Computed values

| formula | theory | remark | result |
|---|---|---|---|
| (SiO2)0.795(La2O3)0.205 glass | r2SCAN+rVV10 | a learned potential made the glass; this method failed its lab check; its conductivities tend to be low | Allen-Feldman thermal conductivity (100 K) 0.353 W/(m K); Allen-Feldman thermal conductivity (150 K) 0.465 W/(m K); Allen-Feldman thermal conductivity (200 K) 0.542 W/(m K); Allen-Feldman thermal conductivity (250 K) 0.598 W/(m K); Allen-Feldman thermal conductivity (400 K) 0.700 W/(m K); Allen-Feldman thermal conductivity (500 K) 0.737 W/(m K) |
| (Al2O3)0.308(SnO2)0.462(In2O3)0.154(Ga2O3)0.077 glass | r2SCAN+rVV10 | a learned potential made the glass; this method failed its lab check; its conductivities tend to be low | Allen-Feldman thermal conductivity (100 K) 0.427 W/(m K); Allen-Feldman thermal conductivity (150 K) 0.597 W/(m K); Allen-Feldman thermal conductivity (200 K) 0.722 W/(m K); Allen-Feldman thermal conductivity (250 K) 0.813 W/(m K); Allen-Feldman thermal conductivity (400 K) 0.962 W/(m K); Allen-Feldman thermal conductivity (500 K) 1.01 W/(m K) |
| amorphous Ga39In39Zn22 oxide | r2SCAN+rVV10 | a learned potential made the glass; this method failed its lab check; its conductivities tend to be low | Allen-Feldman thermal conductivity (600 K) 0.876 W/(m K) |
| (SiO2)0.82(La2O3)0.06(BaO)0.087(K2O)0.033 glass | r2SCAN+rVV10 | a learned potential made the glass; this method failed its lab check; its conductivities tend to be low | Allen-Feldman thermal conductivity (100 K) 0.358 W/(m K); Allen-Feldman thermal conductivity (150 K) 0.481 W/(m K); Allen-Feldman thermal conductivity (200 K) 0.569 W/(m K); Allen-Feldman thermal conductivity (250 K) 0.633 W/(m K); Allen-Feldman thermal conductivity (400 K) 0.751 W/(m K); Allen-Feldman thermal conductivity (500 K) 0.794 W/(m K) |
| amorphous Hf64Al36 oxynitride with 21% N | r2SCAN+rVV10 | a learned potential made the glass; this method failed its lab check; its conductivities tend to be low | Allen-Feldman thermal conductivity (100 K) 0.371 W/(m K); Allen-Feldman thermal conductivity (150 K) 0.528 W/(m K); Allen-Feldman thermal conductivity (200 K) 0.654 W/(m K); Allen-Feldman thermal conductivity (250 K) 0.750 W/(m K); Allen-Feldman thermal conductivity (400 K) 0.913 W/(m K); Allen-Feldman thermal conductivity (500 K) 0.966 W/(m K) |
| (Ga2O3)0.55(MgO)0.45 glass | r2SCAN+rVV10 | a learned potential made the glass; this method failed its lab check; its conductivities tend to be low | Allen-Feldman thermal conductivity (600 K) 1.13 W/(m K) |
| H5N36Si59 glass (mass density 2.569 g cm⁻³) | r2SCAN+rVV10 | a learned potential made the glass; this method failed its lab check; its conductivities tend to be low | Allen-Feldman thermal conductivity (100 K) 0.435 W/(m K); Allen-Feldman thermal conductivity (150 K) 0.633 W/(m K); Allen-Feldman thermal conductivity (200 K) 0.764 W/(m K); Allen-Feldman thermal conductivity (250 K) 0.850 W/(m K); Allen-Feldman thermal conductivity (400 K) 0.982 W/(m K); Allen-Feldman thermal conductivity (500 K) 1.02 W/(m K) |
| In2O3–SnO2–ZrO2 glass (62.6 mol% In2O3, 29.3 mol% SnO2, 8.1 mol% ZrO2) | r2SCAN+rVV10 | a learned potential made the glass; this method failed its lab check; its conductivities tend to be low | Allen-Feldman thermal conductivity (100 K) 0.453 W/(m K); Allen-Feldman thermal conductivity (150 K) 0.597 W/(m K); Allen-Feldman thermal conductivity (200 K) 0.696 W/(m K); Allen-Feldman thermal conductivity (250 K) 0.764 W/(m K); Allen-Feldman thermal conductivity (400 K) 0.868 W/(m K); Allen-Feldman thermal conductivity (500 K) 0.898 W/(m K) |
| C70Si30 glass (mass density 2.154 g cm⁻³) | r2SCAN+rVV10 | a learned potential made the glass; this method failed its lab check; its conductivities tend to be low | Allen-Feldman thermal conductivity (100 K) 0.404 W/(m K); Allen-Feldman thermal conductivity (150 K) 0.625 W/(m K); Allen-Feldman thermal conductivity (200 K) 0.786 W/(m K); Allen-Feldman thermal conductivity (250 K) 0.903 W/(m K); Allen-Feldman thermal conductivity (400 K) 1.10 W/(m K); Allen-Feldman thermal conductivity (500 K) 1.17 W/(m K) |
| (SrO)0.5(ZrO2)0.5 glass | r2SCAN+rVV10 | a learned potential made the glass; this method failed its lab check; its conductivities tend to be low | Allen-Feldman thermal conductivity (600 K) 0.830 W/(m K) |
| As26Se74 glass (at.%) | r2SCAN+rVV10 | a learned potential made the glass; this method failed its lab check; its conductivities tend to be low | Allen-Feldman thermal conductivity (100 K) 0.131 W/(m K); Allen-Feldman thermal conductivity (150 K) 0.139 W/(m K); Allen-Feldman thermal conductivity (200 K) 0.142 W/(m K); Allen-Feldman thermal conductivity (250 K) 0.144 W/(m K); Allen-Feldman thermal conductivity (400 K) 0.146 W/(m K); Allen-Feldman thermal conductivity (500 K) 0.146 W/(m K) |
| (Al2O3)0.421(Y2O3)0.231(SiO2)0.347 glass | r2SCAN+rVV10 | a learned potential made the glass; this method failed its lab check; its conductivities tend to be low | Allen-Feldman thermal conductivity (600 K) 1.14 W/(m K) |
| Ga2O3–In2O3–SnO2 glass (28.2 mol% Ga2O3, 24.4 mol% In2O3, 47.3 mol% SnO2) | r2SCAN+rVV10 | a learned potential made the glass; this method failed its lab check; its conductivities tend to be low | Allen-Feldman thermal conductivity (100 K) 0.441 W/(m K); Allen-Feldman thermal conductivity (150 K) 0.582 W/(m K); Allen-Feldman thermal conductivity (200 K) 0.680 W/(m K); Allen-Feldman thermal conductivity (250 K) 0.748 W/(m K); Allen-Feldman thermal conductivity (400 K) 0.855 W/(m K); Allen-Feldman thermal conductivity (500 K) 0.887 W/(m K) |
| Al0.45Y0.24Si0.19Hf0.12O1.22N0.29 glass | r2SCAN+rVV10 | a learned potential made the glass; this method failed its lab check; its conductivities tend to be low | Allen-Feldman thermal conductivity (600 K) 1.08 W/(m K) |
| HfO2–MgO glass (94 mol% HfO2, 6 mol% MgO) | r2SCAN+rVV10 | a learned potential made the glass; this method failed its lab check; its conductivities tend to be low | Allen-Feldman thermal conductivity (600 K) 0.991 W/(m K) |
| Ge14Si23Se63 glass (at.%) | r2SCAN+rVV10 | a learned potential made the glass; this method failed its lab check; its conductivities tend to be low | Allen-Feldman thermal conductivity (100 K) 0.133 W/(m K); Allen-Feldman thermal conductivity (150 K) 0.144 W/(m K); Allen-Feldman thermal conductivity (200 K) 0.150 W/(m K); Allen-Feldman thermal conductivity (250 K) 0.154 W/(m K); Allen-Feldman thermal conductivity (400 K) 0.159 W/(m K); Allen-Feldman thermal conductivity (500 K) 0.161 W/(m K) |